DFT-r2SCAN run on alpha-Ba₂P₂O₇ finished: formation energy = -3.02 eV/atom
r2SCAN + spin-orbit coupling run on BeCdGe2P4 in I-4, holes finished: highest power factor over relaxation time (with a coefficient of at least 100 microvolt per K, 300 K) = 9.9 ×10¹⁰ W/(m K² s), highest power factor over relaxation time (with a coefficient of at least 100 microvolt per K, 600 K) = 44 ×10¹⁰ W/(m K² s)
r2SCAN+U run on NiMg₂O₄ in Imma, at 300 kelvin finished: median free path (heat carriers) = 98 nm, median speed (heat carriers) = 4.6 km/s, median lifetime (heat carriers) = 19 ps
r2SCAN+rVV10 run on CaGeSe₂ in Pmn2₁ finished: mean on site force constant (Ca) = 84 N/m, mean on site force constant (Ge) = 57 N/m, mean on site force constant (Se) = 78 N/m
HSE06 + spin-orbit coupling run on CaNiF6 in R-3, electrons (remark: The electrons are so heavy that they may hop rather than move in bands, which the calculation assumes) finished: Seebeck coefficient at 300 K (doping 1e+18 per cm³) = -816 μV/K, Seebeck coefficient at 300 K (doping 1e+19 per cm³) = -618 μV/K, Seebeck coefficient at 300 K (doping 1e+20 per cm³) = -420 μV/K, Seebeck coefficient at 300 K (doping 1e+21 per cm³) = -225 μV/K
r2SCAN and r2SCAN+rVV10 run on Hg₂GeSe₄ in I-4 finished: refractive indices for light polarised (across c) = 3.106, refractive indices for light polarised (along c) = 2.993
DFT-r2SCAN run on BiSiF7 in P21 (remark: signs depend on the cell's orientation) finished: piezoelectric strain coefficient (d14) = 0.1 pC/N, piezoelectric strain coefficient (d16) = -5.4 pC/N, piezoelectric strain coefficient (d21) = 1.4 pC/N, piezoelectric strain coefficient (d22) = -10.2 pC/N, piezoelectric strain coefficient (d23) = -0.6 pC/N, piezoelectric strain coefficient (d25) = -4.3 pC/N
r2SCAN + spin-orbit coupling run on SrYAgS3 in C2/m finished: undoped conductivity over relaxation time (best conducting, 600 K) = 9.2e-05 ×10¹⁸ per Ω m s, undoped conductivity over relaxation time (best conducting, 900 K) = 0.0068 ×10¹⁸ per Ω m s, undoped conductivity over relaxation time (second, 600 K) = 6.8e-05 ×10¹⁸ per Ω m s, undoped conductivity over relaxation time (second, 900 K) = 0.0051 ×10¹⁸ per Ω m s, undoped conductivity over relaxation time (third, 600 K) = 1.5e-05 ×10¹⁸ per Ω m s, undoped conductivity over relaxation time (third, 900 K) = 0.0011 ×10¹⁸ per Ω m s
DFT-r2SCAN run on gamma-Ge3N4 in Fd-3m finished: strongest Raman line = 725 cm-1, strongest Raman line percent of area = 66, strongest Raman line efficiency = 160 ×10⁻⁹ per cm per sr, total Raman efficiency = 240 ×10⁻⁹ per cm per sr, mean electronic permittivity = 6.31
DFT-r2SCAN run on AlSrSi₅O₂N₇ in P1 finished: strongest Raman line = 58 cm-1, strongest Raman line percent of area = 20, strongest Raman line efficiency = 29 ×10⁻⁹ per cm per sr, total Raman efficiency = 140 ×10⁻⁹ per cm per sr, mean electronic permittivity = 3.61
DFT-r2SCAN run on tetragonal Fe3B in I-4, at 300 K (remark: metallic, and in good metals electrons carry most of the heat; the lattice part leaves out scattering by electrons, so may be too high) finished: lattice thermal conductivity (a) = 9.6 W/(m K), lattice thermal conductivity (b) = 9.6 W/(m K), lattice thermal conductivity (c) = 11 W/(m K)
r2SCAN + spin-orbit coupling run on BaPtP₂O₈ in C2/m, hole transport finished: highest power factor over relaxation time (300 K) = 7.9 ×10¹⁰ W/(m K² s), highest power factor over relaxation time (600 K) = 14 ×10¹⁰ W/(m K² s), highest power factor over relaxation time (900 K) = 16 ×10¹⁰ W/(m K² s)
DFT-r2SCAN run on Y₂VO₈As in I-4m2 (remark: signs depend on the cell's orientation) finished: second-harmonic coefficient (d31) = 1.04 pm/V
DFT-r2SCAN run on PdNdP in P6₃/mmc finished: resistivity at 300 K (a) = 33 μΩ cm, resistivity at 300 K (c) = 130 μΩ cm
DFT-r2SCAN run on LaOBr in P4/nmm finished: electronic permittivity = 4.30, ionic permittivity = 10.3, refractive index = 2.07, birefringence = 0.075, reflectance below the gap = 0.122, electronic polarisability = 8.20 Å³ per formula unit [measured: LaOBr (tetragonal, P4/nmm): refractive index 2 (Tb- or Tm-doped phosphor)]
DFT-r2SCAN run on O3-ScNaO₂ in R-3m, at 300 kelvin finished: median speed (heat carriers along the worst direction) = 3.3 km/s, median lifetime (heat carriers along the worst direction) = 7.1 ps
r2SCAN + spin-orbit coupling run on PdSeO3 in C2/m (remark: The undoped crystal's own electrons and holes change the coefficient by 10 μV/K or more up to 10¹⁸ per cm³ at 600 K and up to 10¹⁹ at 900 K, and the second set's often at heavier doping and lower temperature too. Those values, of which some even have their sign reversed, hang on the gap, and on giving electrons and holes the same relaxation time. r2SCAN usually makes a gap too narrow. HSE06 gives these bands a gap of 2.18 eV) finished: undoped Seebeck coefficient (best conducting, 600 K) = 74 μV/K, undoped Seebeck coefficient (best conducting, 900 K) = 67 μV/K, undoped Seebeck coefficient (second, 600 K) = -492 μV/K, undoped Seebeck coefficient (second, 900 K) = -368 μV/K, undoped Seebeck coefficient (third, 600 K) = -472 μV/K, undoped Seebeck coefficient (third, 900 K) = -362 μV/K
r2SCAN+rVV10 run on Sr₅Sb₃F in I4/mcm (remark: without LO-TO splitting) finished: highest zone-center phonon = 278 cm-1
DFT-r2SCAN run on BiAg₃Se₄ in I-42m finished: plasma energy (a) = 2.2 eV, plasma energy (c) = 1.8 eV
HSE06 + spin-orbit coupling run on Hg2CdTe2Se in Cmc21, holes finished: Seebeck coefficient at 600 K (doping 1e+18 per cm³) = -13 μV/K, Seebeck coefficient at 600 K (doping 1e+19 per cm³) = 335 μV/K, Seebeck coefficient at 600 K (doping 1e+20 per cm³) = 180 μV/K, Seebeck coefficient at 600 K (doping 1e+21 per cm³) = 53 μV/K
DFT-r2SCAN run on CdAg₂GeO₄ in I-4 finished: nearest neighbours (Ge–O) = 1.76 Å, nearest neighbours (Cd–O) = 2.20 Å, nearest neighbours (Ag–O) = 2.35 Å
HSE06 + spin-orbit coupling run on ZrAs2 in Pnma finished: undoped conductivity over relaxation time (a, 300 K) = 89 ×10¹⁸ per Ω m s, undoped conductivity over relaxation time (a, 600 K) = 90 ×10¹⁸ per Ω m s, undoped conductivity over relaxation time (a, 900 K) = 92 ×10¹⁸ per Ω m s, undoped conductivity over relaxation time (b, 300 K) = 75 ×10¹⁸ per Ω m s, undoped conductivity over relaxation time (b, 600 K) = 81 ×10¹⁸ per Ω m s, undoped conductivity over relaxation time (b, 900 K) = 90 ×10¹⁸ per Ω m s
r2SCAN+U run on double perovskite MoNiBa₂O₆, at 300 kelvin finished: median free path (heat carriers) = 32 nm, median speed (heat carriers) = 3.0 km/s, median lifetime (heat carriers) = 10 ps
DFT-r2SCAN run on CdCsAsO₄ in P2₁/m finished: rms displacement at 298 K (As, a) = 0.094 Å, rms displacement at 298 K (As, b) = 0.119 Å, rms displacement at 298 K (As, c) = 0.108 Å, rms displacement at 298 K (O, a) = 0.123 Å, rms displacement at 298 K (O, b) = 0.146 Å, rms displacement at 298 K (O, c) = 0.138 Å
r2SCAN and r2SCAN+rVV10 run on Al₂Ag₂TeSe₃ in C2 finished: electronic permittivity = 6.52, ionic permittivity = 2.20, refractive index = 2.55, birefringence = 0.074, reflectance below the gap = 0.191, electronic polarisability = 31.8 Å³ per formula unit
r2SCAN+U and HSE06 run on Zn2VO4 in Imma finished: strongest infrared line = 259 cm-1, strongest infrared line's intensity = 1209 km/mol, total infrared intensity = 6732 km/mol, highest polar longitudinal frequency = 786 cm-1
r2SCAN + spin-orbit coupling run on Ba₄OCl₆ in P6₃mc, n-type carriers finished: Seebeck coefficient at 900 K (doping 1e+18 per cm³) = -730 μV/K, Seebeck coefficient at 900 K (doping 1e+19 per cm³) = -532 μV/K, Seebeck coefficient at 900 K (doping 1e+20 per cm³) = -338 μV/K, Seebeck coefficient at 900 K (doping 1e+21 per cm³) = -160 μV/K
DFT-r2SCAN run on ScSr₂F₇ in P2₁/c, at 300 kelvin finished: median free path (heat carriers) = 14 nm, median speed (heat carriers) = 2.8 km/s, median lifetime (heat carriers) = 4.4 ps
HSE06 + spin-orbit coupling run on Ga₄GeSb₂Te in I-42m finished: undoped carriers of each sign (600 K) = 1.1e+16 per cm³, undoped carriers of each sign (900 K) = 2.7e+17 per cm³
DFT-r2SCAN run on AuAgBaS₂ in Cmme finished: mean phonon frequency (Ag) = 64 cm-1, mean phonon frequency (Ba) = 72 cm-1, mean phonon frequency (Au) = 73 cm-1, mean phonon frequency (S) = 205 cm-1
DFT-HSE06 run on beta-CrAsO₄ finished: electronic permittivity = 3.85, refractive index = 1.96, birefringence = 0.020, reflectance below the gap = 0.106, electronic polarisability = 7.85 Å³ per formula unit
DFT-r2SCAN run on Cu2ScO4 in C2/c, at 300 K finished: lattice thermal conductivity (a) = 15 W/(m K), lattice thermal conductivity (b) = 11 W/(m K), lattice thermal conductivity (c) = 15 W/(m K)